Calculated properties

Q: What does HSE12s give for the orthorhombic Ta₃Pd(100) surface (#65) (3.4 Å film)?
A: The computed band gap is 0.00 eV.